First-principles data

SevenNet-0 (machine-learned potential) predicts that neutral antisite Al on the Ta sublattice (Al_Ta) in Al₃Ta₂Hf₄C₃ (#15) (24-atom cell, from the pure elements) has a defect formation energy of 1.53 eV. HSE06 gives a neutral Zr vacancy defect (Vac_Zr) (site 5 of 5) in NbZr₅HfN₇ (#160) (42-atom cell, from the pure elements) (remark: doubtful: it includes the strain energy of another functional's geometry) a defect formation energy of 2.95 eV. r2SCAN+rVV10 predicts that a neutral Sn-on-Mg antisite (10-fold site) in Sr2Mg6Sn3 (P31m) (33-atom cell, from the pure elements) has a defect formation energy of -0.45 eV. r2SCAN predicts that a neutral native Cd interstitial (Cdᵢ) in In₂CdGeN₄ (#121) (32-atom cell, from the pure elements) (remark: doubtful) has a defect formation energy of 6.08 eV. MS0 gives neutral antisite Al on the Y sublattice (Al_Y) in SnAl₄Au₃Y₂ (#115) (40-atom cell, from the pure elements) (remark: doubtful: it includes the strain energy of another functional's geometry) a defect formation energy of 3.59 eV. HSE06 predicts that neutral antisite Te on the Se sublattice (Te_Se) (site 4 of 4) in ordered Mg₀.₄Zn₀.₆Se₀.₈Te₀.₂ (#160) (40-atom cell, from the pure elements) (remark: doubtful: it includes the strain energy of another functional's geometry) has a defect formation energy of 1.01 eV. r2SCAN+D3(BJ)-ATM gives a neutral O interstitial defect (Oᵢ) in Rh₃Ta₄ (#191) (28-atom cell, Ta-rich) (remark: doubtful: it includes the strain energy of another functional's geometry) a defect formation energy of -2.88 eV. HSE06 predicts that a neutral Te vacancy defect (Vac_Te) (7-fold site) in Sn₂BaCs₂Te₄ (#12) (27-atom cell, from the pure elements) has a defect formation energy of 2.21 eV. r2SCAN predicts that neutral antisite Cu on the Sc sublattice (Cu_Sc) (6-fold site) in Cu₂Sc₃CsTe₆ (#12) (36-atom cell, from the pure elements) has a defect formation energy of 4.56 eV. PBEsol predicts that a neutral Nb vacancy defect (Vac_Nb) (site 4 of 5) in ordered Nb₃In₀.₂₅Al₀.₇₅ (#47) (32-atom cell, from the pure elements) has a defect formation energy of 2.08 eV. MACE-MPA-0 (machine-learned potential) predicts that a neutral As vacancy defect (Vac_As) (site 1 of 5) in Al₆GaP₂As₅ (#44) (28-atom cell, from the pure elements) has a defect formation energy of 3.33 eV. r2SCAN+SOC gives a neutral native Tl interstitial (Tlᵢ) in Tl₂HgF₂ (#139) (25-atom cell, from the pure elements) a defect formation energy of 1.25 eV. PBEsol gives a neutral Hf vacancy defect (Vac_Hf) (site 4 of 4) in Hf₈CN₇ (#10) (32-atom cell, from the pure elements) a defect formation energy of 4.90 eV. PET-MAD-S 1.6 (machine-learned potential) gives a neutral Te vacancy (site 1 of 3) in a sheet of Hf2PtSe3Te3 (27-atom cell, from the pure elements) a defect formation energy of 1.27 eV. LDA gives neutral antisite I on the Pb sublattice (I_Pb) (site 2 of 3) in Pb₃TeO₄I₂ (#5) (30-atom cell, from the pure elements) (remark: doubtful: it includes the strain energy of another functional's geometry) a defect formation energy of 2.81 eV. LDA gives a neutral Sn vacancy in Sc10Sn3Sb3 (P-62m) (32-atom cell, from the pure elements) (remark: doubtful: it includes the strain energy of another functional's geometry) a defect formation energy of 3.85 eV.